{"compound": "InP", "system": "vacancy–H complex (V_P–H_i), charge +1, spin 1/2, about Cs symmetry, nucleus: P with 4 In at 2.56 Å, 6.54 Å from the atom with the most spin", "method": "HSE06", "remark": "this charge is never the stable one; the isotropic part lacks core polarization", "A_iso(³¹P) [MHz]": 28.7, "dipolar ³¹P hyperfine coupling T (A∥ = A_iso + 2T) [MHz]": 4.11}
{"compound": "GaP", "system": "Si–vacancy complex (Si_Ga–V_Ga), charge 0, spin 1, about Cs symmetry, nucleus: P with 3 Ga at 2.35 Å, with the most spin, mean of 2 alike", "method": "HSE06", "remark": "the isotropic part lacks core polarization", "A_iso(³¹P) [MHz]": 232, "dipolar ³¹P hyperfine coupling T (A∥ = A_iso + 2T) [MHz]": 102}